DFT results

[r²SCAN] BiRhTiO6 [P312]: shortest Ti–O distance = 1.95 Å, shortest Rh–O distance = 1.99 Å, shortest Bi–O distance = 2.21 Å
[r2SCAN+U] Ra2PuO2(PO4)2 [C2/m]: shortest P–O distance = 1.52 Å, shortest Pu–O distance = 1.75 Å, shortest Ra–O distance = 2.74 Å
[r²SCAN] Na2YbP2O7 [P-1]: shortest P–O distance = 1.52 Å, shortest Na–O distance = 2.29 Å, shortest Yb–O distance = 2.32 Å
[r²SCAN] La3Mg3Ir [Fd-3m]: shortest La–Ir distance = 2.87 Å, Mg–Mg nearest-neighbor distance = 3.18 Å